La-Cu compound LaCu$_2$ (space group No. 191)
functional: r2SCAN
volumetric mass density: 7.13 g/cm3
E$_{hull}$ (compound itself excluded from the hull): -32 meV atom⁻¹
E$_{coh}$: 4.10 eV atom⁻¹
density of states at the Fermi level: 0.58 per eV per atom

LiSr2NI2 (space group P-3m1)
functional: r2SCAN
volumetric mass density: 4.65 g/cm3
E$_{hull}$ (compound itself excluded from the hull): 24 meV atom⁻¹
E$_{coh}$: 3.40 eV atom⁻¹

MoSeI (space group No. 216)
functional: r2SCAN
volumetric mass density: 6.71 g/cm3
E$_{hull}$ (compound itself excluded from the hull): 20 meV atom⁻¹
E$_{coh}$: 3.72 eV atom⁻¹

Y-Rh-In compound YRhIn (space group No. 62)
functional: PBE
volumetric mass density: 7.89 g/cm3
E$_{hull}$ (compound itself excluded from the hull): -51 meV atom⁻¹
E$_{coh}$: 4.82 eV atom⁻¹
density of states at the Fermi level: 0.57 per eV per atom

Cr4C2SCl2 (space group P63/mmc)
functional: r²SCAN+rVV10
volumetric mass density: 4.68 g/cm3
E$_{hull}$ (compound itself excluded from the hull): 1 meV atom⁻¹
E$_{coh}$: 4.71 eV atom⁻¹

CdInS$_2$Cl (space group No. 59), no spin
functional: rev-vdW-DF2
volumetric mass density: 4.67 g/cm3

NaBiF6 (space group R-3)
functional: r2SCAN
volumetric mass density: 4.59 g/cm3
E$_{hull}$ (compound itself excluded from the hull): -92 meV atom⁻¹
E$_{coh}$: 3.42 eV atom⁻¹

thallium iron fluoride (TlFeF$_4$) (space group No. 40)
functional: PBE
volumetric mass density: 3.64 g/cm3
E$_{hull}$ (compound itself excluded from the hull): 17 meV atom⁻¹
E$_{coh}$: 4.00 eV atom⁻¹

LaCrOS (space group No. 129)
functional: r2SCAN
volumetric mass density: 5.59 g/cm3
E$_{hull}$ (compound itself excluded from the hull): 78 meV atom⁻¹
E$_{coh}$: 5.62 eV atom⁻¹

rubidium thallium bromide (RbTlBr$_3$) (space group No. 5)
functional: r²SCAN+rVV10
volumetric mass density: 5.37 g/cm3
E$_{coh}$: 2.70 eV atom⁻¹

Hg$_2$GeSe$_4$ (space group No. 82)
functional: r²SCAN+rVV10
volumetric mass density: 7.10 g/cm3
E$_{hull}$ (compound itself excluded from the hull): -13 meV atom⁻¹
E$_{coh}$: 2.62 eV atom⁻¹
measured: density 7.2 g/cm³ (tetragonal, low-temperature modification, calculated from X-ray cell)

potassium magnesium phosphide (KMgP) (space group No. 187)
functional: r2SCAN
volumetric mass density: 1.86 g/cm3
E$_{coh}$: 2.62 eV atom⁻¹

rubidium lutetium fluoride (RbLu$_2$F$_7$) (space group No. 74)
functional: r²SCAN+rVV10
volumetric mass density: 6.25 g/cm3
E$_{hull}$ (compound itself excluded from the hull): 189 meV atom⁻¹
E$_{coh}$: 5.64 eV atom⁻¹

Li$_4$As$_2$O$_7$ (space group No. 12)
functional: PBE
volumetric mass density: 2.75 g/cm3
E$_{coh}$: 4.40 eV atom⁻¹

defect chalcopyrite CdIn$_2$Se$_4$
functional: r2SCAN
volumetric mass density: 5.31 g/cm3
E$_{hull}$ (compound itself excluded from the hull): -27 meV atom⁻¹
E$_{coh}$: 3.02 eV atom⁻¹
measured: density 5.54 g/cm³ (β)

sodium iron oxide (Na$_4$FeO$_5$) (space group No. 2)
functional: r²SCAN+U
volumetric mass density: 3.14 g/cm3

Bi$_3$Al$_2$Te$_3$I$_2$Br$_7$ (space group No. 8)
functional: rev-vdW-DF2
volumetric mass density: 5.00 g/cm3

MnCoP2 (space group Pmc21)
functional: r2SCAN
volumetric mass density: 6.25 g/cm3
E$_{hull}$ (compound itself excluded from the hull): 55 meV atom⁻¹
E$_{coh}$: 4.21 eV atom⁻¹
density of states at the Fermi level: 0.41 per eV per atom

FeCl2 (space group Pnnm)
functional: r²SCAN+U
volumetric mass density: 3.31 g/cm3
E$_{hull}$ (compound itself excluded from the hull): 21 meV atom⁻¹
measured: FeCl2 (CdCl2 type, R-3m): density 3.16 g/cm³ (artificial material)

titanium oxide (TiO$_2$) (space group No. 62)
functional: PBE
volumetric mass density: 2.61 g/cm3
E$_{hull}$ (compound itself excluded from the hull): 12 meV atom⁻¹
E$_{coh}$: 6.89 eV atom⁻¹
measured: TiO2 (rutile, P42/mnm): density 4.28 g/cm³, cohesive energy 6.6 eV per atom

sodium yttrium selenide (NaYSe$_2$) (space group No. 166)
functional: r²SCAN+rVV10
volumetric mass density: 4.45 g/cm3
E$_{hull}$ (compound itself excluded from the hull): -155 meV atom⁻¹
E$_{coh}$: 4.71 eV atom⁻¹

Ba2ScRuO6 (space group P4/mmm)
functional: r2SCAN
volumetric mass density: 6.31 g/cm3
E$_{hull}$ (compound itself excluded from the hull): 108 meV atom⁻¹
E$_{coh}$: 5.81 eV atom⁻¹
density of states at the Fermi level: 0.08 per eV per atom

LiGeI$_3$ (space group No. 160)
functional: r²SCAN+D4
volumetric mass density: 4.48 g/cm3
E$_{hull}$ (compound itself excluded from the hull): 49 meV atom⁻¹

ruthenium vanadium oxide (RuV$_3$O$_8$) (space group No. 12)
functional: r²SCAN+U
volumetric mass density: 5.26 g/cm3
E$_{hull}$ (compound itself excluded from the hull): 16 meV atom⁻¹

lithium lanthanum ruthenium oxide (LiLa$_2$RuO$_6$) (space group No. 14)
functional: r2SCAN
volumetric mass density: 6.51 g/cm3
E$_{hull}$ (compound itself excluded from the hull): -51 meV atom⁻¹
E$_{coh}$: 5.99 eV atom⁻¹

Gd4MnFeCl2 (space group P3m1)
functional: PBE
volumetric mass density: 6.17 g/cm3
E$_{coh}$: 4.08 eV atom⁻¹
density of states at the Fermi level: 0.841 per eV per atom

NaFe$_4$O$_2$N$_3$ (space group No. 36)
functional: r2SCAN
volumetric mass density: 4.45 g/cm3
E$_{coh}$: 4.69 eV atom⁻¹

Pt-Cu-Zn compound Pt$_2$CuZn (space group No. 123)
functional: r2SCAN
volumetric mass density: 15.61 g/cm3
E$_{coh}$: 4.60 eV atom⁻¹
density of states at the Fermi level: 0.35 per eV per atom

SiH$_3$Cl (space group No. 36)
functional: r²SCAN+rVV10
volumetric mass density: 1.42 g/cm3
E$_{hull}$ (compound itself excluded from the hull): -7 meV atom⁻¹
E$_{coh}$: 3.01 eV atom⁻¹

Zr-Co-Rh-Bi compound Zr$_2$CoRhBi$_2$ (space group No. 122)
functional: PBE
volumetric mass density: 9.94 g/cm3
E$_{hull}$ (compound itself excluded from the hull): 9 meV atom⁻¹
E$_{coh}$: 5.26 eV atom⁻¹

Na-Li-Y-Bi compound Na$_2$LiYBi$_2$ (space group No. 115)
functional: r²SCAN+rVV10
volumetric mass density: 4.92 g/cm3
E$_{hull}$ (compound itself excluded from the hull): 75 meV atom⁻¹
E$_{coh}$: 2.89 eV atom⁻¹

cobalt sulfide (Co$_2$S$_3$) (space group No. 167)
functional: r2SCAN
volumetric mass density: 5.10 g/cm3
E$_{hull}$ (compound itself excluded from the hull): 23 meV atom⁻¹
E$_{coh}$: 4.16 eV atom⁻¹
measured: Co2S3 (cubic): density 4.8 g/cm³ (298 K)